{"formula": "MgRhCuSn", "sg": "F-43m", "xc": "r2SCAN", "rigidity modulus [GPa]": 38.5, "Young's modulus (Y) [GPa]": 105, "transverse contraction ratio": 0.36, "mass per unit volume [g/cm^3]": 8.19, "bulk modulus B [GPa]": 129, "elastic anisotropy index Aᵁ": 4.7}
{"formula": "IrMgRuSi", "sg": "F-43m, no. 216", "xc": "r2SCAN", "rigidity modulus [GPa]": 113, "Young's modulus (Y) [GPa]": 291, "transverse contraction ratio": 0.29, "mass per unit volume [g/cm^3]": 10.9, "bulk modulus B [GPa]": 228, "elastic anisotropy index Aᵁ": 0.18}
{"formula": "AgF6InZn", "sg": "P-31c, no. 163", "xc": "r2SCAN", "rigidity modulus [GPa]": 14.7, "Young's modulus (Y) [GPa]": 40.1, "transverse contraction ratio": 0.37, "mass per unit volume [g/cm^3]": 5.08, "bulk modulus B [GPa]": 41.0, "elastic anisotropy index Aᵁ": 1.6}
{"formula": "BiRuTe", "sg": "P21/c, no. 14", "xc": "r2SCAN", "rigidity modulus [GPa]": 69.1, "Young's modulus (Y) [GPa]": 171, "transverse contraction ratio": 0.23, "mass per unit volume [g/cm^3]": 10.3, "bulk modulus B [GPa]": 106, "elastic anisotropy index Aᵁ": 0.38}
{"formula": "C4H20MnN2O10S2", "sg": "P-1", "xc": "r2SCAN+U+rVV10", "rigidity modulus [GPa]": 12.1, "Young's modulus (Y) [GPa]": 31.8, "transverse contraction ratio": 0.32, "mass per unit volume [g/cm^3]": 1.91, "bulk modulus B [GPa]": 22.6, "elastic anisotropy index Aᵁ": 3.9}
{"formula": "AlFeIn2O6", "sg": "R3, no. 146", "xc": "r2SCAN+U", "rigidity modulus [GPa]": 90.6, "Young's modulus (Y) [GPa]": 234, "transverse contraction ratio": 0.29, "mass per unit volume [g/cm^3]": 6.27, "bulk modulus B [GPa]": 183, "elastic anisotropy index Aᵁ": 0.26}
{"formula": "CdK2MgSb2", "sg": "P-4m2, no. 115", "xc": "r2SCAN+rVV10", "rigidity modulus [GPa]": 15.9, "Young's modulus (Y) [GPa]": 39.9, "transverse contraction ratio": 0.25, "mass per unit volume [g/cm^3]": 4.06, "bulk modulus B [GPa]": 26.9, "elastic anisotropy index Aᵁ": 0.54}
{"formula": "Fe5MnZr6", "sg": "Immm, no. 71", "xc": "r2SCAN", "rigidity modulus [GPa]": 41.2, "Young's modulus (Y) [GPa]": 109, "transverse contraction ratio": 0.32, "mass per unit volume [g/cm^3]": 7.15, "bulk modulus B [GPa]": 101, "elastic anisotropy index Aᵁ": 0.33}
{"formula": "Sc3Si2", "sg": "P4/mbm, no. 127", "xc": "r2SCAN", "rigidity modulus [GPa]": 68.1, "Young's modulus (Y) [GPa]": 165, "transverse contraction ratio": 0.21, "mass per unit volume [g/cm^3]": 3.27, "bulk modulus B [GPa]": 94.2, "elastic anisotropy index Aᵁ": 0.23}
{"formula": "BiSn2Sr", "sg": "P4/mmm, no. 123", "xc": "r2SCAN+rVV10", "rigidity modulus [GPa]": 18.1, "Young's modulus (Y) [GPa]": 48.1, "transverse contraction ratio": 0.33, "mass per unit volume [g/cm^3]": 7.55, "bulk modulus B [GPa]": 46.1, "elastic anisotropy index Aᵁ": 0.64}
{"formula": "B2Ir2La", "sg": "Fddd, no. 70", "xc": "r2SCAN", "rigidity modulus [GPa]": 59.8, "Young's modulus (Y) [GPa]": 163, "transverse contraction ratio": 0.36, "mass per unit volume [g/cm^3]": 11.8, "bulk modulus B [GPa]": 197, "elastic anisotropy index Aᵁ": 1.2}
{"formula": "Ca4GaSn3", "sg": "Pmm2, no. 25", "xc": "r2SCAN", "rigidity modulus [GPa]": 29.0, "Young's modulus (Y) [GPa]": 70.7, "transverse contraction ratio": 0.22, "mass per unit volume [g/cm^3]": 4.14, "bulk modulus B [GPa]": 42.0, "elastic anisotropy index Aᵁ": 0.24}
{"formula": "GeNi6Sb", "sg": "P4/mmm, no. 123", "xc": "r2SCAN", "rigidity modulus [GPa]": 86.1, "Young's modulus (Y) [GPa]": 226, "transverse contraction ratio": 0.31, "mass per unit volume [g/cm^3]": 9.62, "bulk modulus B [GPa]": 200, "elastic anisotropy index Aᵁ": 0.12}
{"formula": "Sr2AuP2", "sg": "C2/m", "xc": "r2SCAN+rVV10", "rigidity modulus [GPa]": 35.9, "Young's modulus (Y) [GPa]": 90.5, "transverse contraction ratio": 0.26, "mass per unit volume [g/cm^3]": 5.94, "bulk modulus B [GPa]": 62.2, "elastic anisotropy index Aᵁ": 0.73}
{"formula": "Ag2BiMg", "sg": "P4/mmm, no. 123", "xc": "r2SCAN", "rigidity modulus [GPa]": 14.0, "Young's modulus (Y) [GPa]": 39.2, "transverse contraction ratio": 0.40, "mass per unit volume [g/cm^3]": 8.75, "bulk modulus B [GPa]": 66.1, "elastic anisotropy index Aᵁ": 4.1}
{"formula": "AgPdSc2", "sg": "P4/mmm, no. 123", "xc": "r2SCAN", "rigidity modulus [GPa]": 34.2, "Young's modulus (Y) [GPa]": 92.4, "transverse contraction ratio": 0.35, "mass per unit volume [g/cm^3]": 6.69, "bulk modulus B [GPa]": 103, "elastic anisotropy index Aᵁ": 0.22}